DFT-PBEsol run on ordered KTa0.5Nb0.5O3 in No. 123, +1.5% shear strain between [110] and [001] (remark: doubtful) finished: CBM effective mass = 0.40 m_e
vdW-DF2 run on Sr2TiGeO6 in No. 225 (remark: doubtful) finished: CBM effective mass = 1.63 m_e
revPBE run on Mg2HgTe3 in I-4m2 finished: CBM effective mass = 0.12 m_e
GLLB-SC run on moschelite (mercury(I) iodide) finished: CBM effective mass = 0.20 m_e